Calculated properties

bare W(110), reaction C4H7O* → C3H7* + CO* at a full inhibitor layer of butanoic acid (bound by nPrCOOH → C4H7O* + O* + ½ H2; 4.0 per nm²), 1.48 nm² cell by transition-state theory on rev-vdW-DF2//r2SCAN+rVV10 (remark: r2SCAN+rVV10 missed its lab check on layers' densities and losses; faster ways of decomposing weren't searched; the product can fall back, so it assumes a further step that takes 1 s; the products may lie far above their lowest places; with estimated vibrations) => log10 of the net rate per site in s⁻¹, ignoring competing reactions (150 °C) -19.2
amorphous HfO2 with 6.7 F per nm², reaction MoO2Cl2 → MoO2Cl* + Cl*, 1.19 nm² cell, gas at 10 Pa by transition-state theory on rev-vdW-DF2//r2SCAN+rVV10 (remark: this method missed its lab check on sticking probabilities; includes a rearrangement of the surface; one patch of a glass that a learned potential made; the product can fall back, so it assumes a further step that takes 1 s; the slab has a lower form; with estimated vibrations) => log10 of the net rate per site in s⁻¹, ignoring competing reactions (150 °C) -4.0, log10 of the net rate per site in s⁻¹, ignoring competing reactions (250 °C) -3.6, log10 of the net rate per site in s⁻¹, ignoring competing reactions (350 °C) -4.6, log10 of the net rate per site in s⁻¹, ignoring competing reactions (450 °C) -5.7
amorphous SiO2 surface bearing 4.1 OH groups per nm², reaction CoCp(CO)2 → Co(C5H5)(CO)* + CO (CoCp(CO)2 = dicarbonyl(cyclopentadienyl)cobalt) at a full inhibitor layer of bis(dimethylamino)dimethylsilane (bound by SiMe2(NMe2)2 + H* → SiC4H12N* + C2H7N; 2.1 per nm²), 1.45 nm² supercell, gas pressure 10 Pa by transition-state theory on optB88-vdW//r2SCAN+rVV10 (remark: not checked against measurements; its electronic state is in doubt; one patch of a glass that a learned potential made; the slab has a lower form; with estimated vibrations) => log10 of the net rate per site in s⁻¹, ignoring competing reactions (150 °C) -17.1, log10 of the net rate per site in s⁻¹, ignoring competing reactions (250 °C) -13.9, log10 of the net rate per site in s⁻¹, ignoring competing reactions (350 °C) -11.7
bare Ru(10-10), reaction Ru(EtCp)2 → C14H17Ru* + H* (by C-H scission; Ru(EtCp)2 = bis(ethylcyclopentadienyl)ruthenium) at a full inhibitor layer of aniline (bound by aniline → C6H6N* + ½ H2; 3.3 per nm²), 0.92 nm² cell, gas at 10 Pa by transition-state theory on r2SCAN+rVV10 (remark: not checked against measurements; assumes that the H is carried off; crowded by its periodic images; r2SCAN+rVV10's magnetism here may be an artefact; the inhibitors move aside, over an unknown barrier; with estimated vibrations) => log10 of the net rate per site in s⁻¹, ignoring competing reactions (150 °C) -13.6, log10 of the net rate per site in s⁻¹, ignoring competing reactions (250 °C) -11.2, log10 of the net rate per site in s⁻¹, ignoring competing reactions (350 °C) -9.5
bare TiN(100), reaction SiMe2(C2H4CF3)(NMe2) → SiMe2(C2H4CF3)* + NMe2* (SiMe2(C2H4CF3)(NMe2) = (dimethylamino)dimethyl(3,3,3-trifluoropropyl)silane), 1.16 nm² cell, gas at 10 Pa by transition-state theory on r2SCAN+rVV10 (remark: this method missed its lab check on sticking probabilities; the product can fall back, so it assumes a further step that takes 1 s; with estimated vibrations) => log10 of the net rate per site in s⁻¹, ignoring competing reactions (150 °C) -8.9, log10 of the net rate per site in s⁻¹, ignoring competing reactions (250 °C) -10.5, log10 of the net rate per site in s⁻¹, ignoring competing reactions (350 °C) -11.6, log10 of the net rate per site in s⁻¹, ignoring competing reactions (450 °C) -12.3
bare copper(111), reaction [C8H17O3P]H* + Ru(EtCp)2 → [C8H17O3P]Ru(EtCp)* + EtCpH (Ru(EtCp)2 = bis(ethylcyclopentadienyl)ruthenium) at a full inhibitor layer of octylphosphonic acid (bound by OctPO3H2 → PC8H18O3* + ½ H2; 5.4 per nm²), less one molecule per cell,, 1.48 nm² supercell, gas pressure 10 Pa by transition-state theory on r2SCAN+rVV10 (remark: not checked against measurements; from a constrained structure, not a true saddle; the final products' energy is unknown; the reference layer relaxed to a lower form; with estimated vibrations) => log10 of the net rate per site in s⁻¹, ignoring competing reactions (150 °C) -81.9, log10 of the net rate per site in s⁻¹, ignoring competing reactions (250 °C) -66.3, log10 of the net rate per site in s⁻¹, ignoring competing reactions (350 °C) -55.7